Formula & Space group & System & Functional & Remark & Result \\
\hline
FeNiO$_3$ & R$\bar{3}$ & (10$\bar{1}$0) plane strained biaxially by +2% & GGA-PBE & doubtful & density of states within about 0.2 eV of the Fermi energy 0.565 states/eV per atom; spin polarization ratio near the Fermi energy 30.39 %; strain energy per atom 25.03 meV/atom \\
InGaSe2 & - & sheet, +0.8% uniaxial strain along a shortest lattice vector & HSE03 & doubtful & electron affinity 4.24 eV \\
Ti$_2$Ta$_2$Al$_5$Ni & P4mm & - & GGA-PBEsol & - & density ρ 7.117 g cm⁻³; average nearest-neighbor distance 2.707 Å; length of lattice vector a 2.811 Å; unit-cell edge length c 19.23 Å; avg. 1NN shell distance (Al site) 2.911 Å \\
WMoS$_3$Se & P3m1 & - & GGA-PBE & - & theoretical electronic band gap 0.41 eV \\